{"compound": "wurtzite zinc(II) oxide", "space_group": "P63mc", "system": "Au at the Zn position (AuZn), defect charge +1, Au relaxes away from the ideal site", "method": "r²SCAN", "remark": "sensitive to a small gap between the defect's levels", "on-site force constant of Au along the softest direction [eV/Å²]": 5.6, "intermediate principal on-site spring constant k_mid of gold [eV/Å²]": 9.0, "maximum principal value of the onsite force-constant tensor Φ_ii of the gold atom [eV/Å²]": 29.8}